Simulation summary

crystal	symmetry	case	theory	remark	²⁷Al nuclear quadrupole coupling constant (NQCC) [MHz]	site spin magnetisation (Voronoi-cell integration) [electrons]
θ-alumina	C2/m, No. 12	vacancy-H pair (V_{O}–H_{i}), charge 0, spin 1/2, on the O site with 3 Al at a mean 1.79 Å, about Cs symmetry, nucleus: Al with 3 O at 1.76 to 1.80 Å and 1 H at 1.93 Å, with the most spin, mean of 2 alike	DD-PBE0 on HSE06 geometries	this charge is never the stable one	14.3	0.243
wurtzite aluminum nitride	P63mc, No. 186	Ge-Si pair (Ge_{Al}–Si_{Al}), charge +1, spin 1/2, about Cs symmetry, nucleus: Al with 4 N at 1.88 to 1.90 Å, 3.13 Å from the atom with the most spin, mean of 2 alike	PBEsol on HSE06 geometries	this charge is never the stable one	-2.90	0.005